Computed values

In2Ga2S2TeSe (P31m) by r2SCAN meta-GGA (remark: doubtful: it includes the strain energy of another functional's geometry) -> mixing energy relative to InGaSSe and InGaSTe in the P-6m2 structure -1.150 meV/atom